DFT results

Within HSE06, CsGeBiCl6 (P312) is found to have a mean electron mass of 0.82 electron masses.